Computed values

Calculations on CuInMo2O8 [R-3] with DFT (r2SCAN) yield a density of 2.85 g/cm³, an energy above competing phases of 48 meV/atom and a cohesive energy of 5.17 eV/atom.
With DFT (r2SCAN), we obtain for rhodium diarsenide (RhAs2) [Pa-3] a net magnetic moment of 0.0 μB/atom.
With DFT (PBE), we obtain for LuCu4In [F-43m] a formation energy of -0.3 eV/atom.
Calculations on Cs2HfS3 [C2/m] with DFT (r2SCAN) yield a net magnetic moment of 0.0 μB/atom.